| crystal | space group | functional | remark | calculated smallest direct band-gap energy Eg,dir [eV] | experiment |
|---|---|---|---|---|---|
| Ba2Mg(O2)3 | C2/c | r2SCAN+rVV10 | - | 2.73 | - |
| delafossite SmCuO₂ | - | HSE06 | 4f levels left out | 3.89 | - |
| GaO(OH) | Cmc21 | HSE06 | - | 5.11 | GaO(OH) (α, Pnma): optical gap = 5.27 eV (direct allowed transition, sol-gel dip-coated film on quartz, UV-VIS absorption) |
| As1 Ga2 Sb1 | I-42d, tetragonal | HSE06 | - | 1.07 | GaAs0.5Sb0.5 (alloy, F-43m): band gap = 0.81 eV |